am-InGaZnO4, Ga atom (bonded to 4 O; to 5 O without the defect; 2.26 Å from the defect) at an O vacancy (charge +2; the missing O was bonded to 2 Ga and 1 Zn; nearest metals Zn at 1.6 Å, Ga at 2.3 Å, Ga at 2.3 Å, Ga at 2.6 Å and Ga at 3.2 Å) by r²SCAN (remark: not checked against measurements; a learned potential made the glass; without the cell's charged background, about 0.2 eV higher per unit of positive charge; with the core hole its sign may differ) => initial-state contribution to the Ga 1s binding energy shift from the average over Ga atoms in the defect-free film 0.54 eV, initial-state gallium 1s core-electron binding energy minus that of the same atom without the defect 0.22 eV